Computed values

Calculations on the (110) surface plane of half-Heusler MgPdSb [F$\bar{4}$3m] (11.1 Å thick layer) with HISS yield a calculated E$_g$ of 0.00 eV.
With N12, we obtain for the (110) surface plane of TiRuRhIn [F$\bar{4}$3m] (8.8 Å thick layer) a calculated E$_g$ of 0.00 eV.
With DFT-LDA, we obtain for the neutral Zn vacancy (V$_{Zn}$) in RhPt$_2$Zn$_4$ [I4/mmm] (calculated in a cell of 28 atoms) a DOS within ~0.4 eV of E$_F$ of 0.276 states/eV per atom.
With rVV10, we obtain for an isolated sheet of CoTeBr [C2/m] (1 monolayer) an energy of cleavage of 0.40 J m⁻².
With DFT (PBEsol), we obtain for a Hg dopant on an In site (Hg$_{In}$) in La$_2$InGe$_2$ [P4/mbm] (substituted fraction x = 1/6) an energy of substitution of 0.13 eV.
With DFT (PBEsol), we obtain for Ca$_3$FeO [Pm$\bar{3}$m] an elastic modulus C$_{44}$ of 34.19 GPa, a maximum spin magnetic moment on a single atom of 2.703 μB, a ν (Hill average) of 0.258, a polycrystalline P-wave velocity of 5.370 km s⁻¹, a transverse acoustic velocity v$_T$ in polycrystalline form of 3.065 km s⁻¹ and a Debye temperature from elastic wave velocities of 366.9 K.
With DFT (PBEsol), we obtain for a Pd dopant on a Pt site (Pd$_{Pt}$) (site 1 of 5) in Pt$_{12}$InSn$_3$ [P4/mmm] (substituted fraction x = 1/24) an energy of substitution of -0.15 eV.
Calculations on the (100) surface plane of ZrIn$_2$Al [I4/mmm] (10.3 Å thick layer) with HISS (remark: doubtful) yield a DOS within ~0.2 eV of E$_F$ of 0.439 states/eV per atom.
Calculations on an isolated sheet of CrAlSe$_3$ [P2$_1$/m] (number of layers: 2) with revTPSS yield an ionisation energy of 5.70 eV.
Calculations on AuAgF$_6$ [P312] with HSE06 hybrid DFT yield a calculated widest band gap in the vicinity of the Fermi level of 2.542 eV and a calculated E$_{LUMO}$ − E$_{HOMO}$ of 2.542 eV.
Calculations on Y4AuCu2Zn [R-3m] with DFT (PBEsol) yield an elastic modulus C$_{33}$ of 128.2 GPa, an elastic modulus C$_{44}$ of 33.95 GPa, a ν (Hill average) of 0.305, a polycrystalline P-wave velocity of 4.168 km s⁻¹, a transverse acoustic velocity v$_T$ in polycrystalline form of 2.209 km s⁻¹ and a Debye temperature from elastic wave velocities of 265.8 K.
With BLYP, we obtain for K$_2$RuBr$_6$ [C2/m] a net magnetic moment μ of 0.22 μB per atom.